First-principles data

Crystal	Space group	System	Method	Remark	Result
BaLa<sub>2</sub>Se<sub>3</sub> (barium lanthanum selenide)	P-3m1	+1.2% shear strain between [11-20] and [0001]	HSE06	without LO-TO splitting	highest zone-center phonon 189 cm⁻¹
Cu<sub>4</sub>ZrTe<sub>4</sub> (copper zirconium telluride)	I-42m	on the lattice of Cu4TiTe4	HSE06	-	theoretical smallest direct gap 2.151 eV
intermetallic MnFe<sub>2</sub>Co<sub>3</sub>	P2/m	-	optB88-vdW	-	magnetic moment 0.74 μB per atom
Cs<sub>2</sub>PbZn<sub>2</sub>O<sub>4</sub> (cesium lead zinc oxide)	C2/m	-	MACE-MPA-0+D3(BJ) (machine-learned potential)	-	volume 19.5 Å³ per atom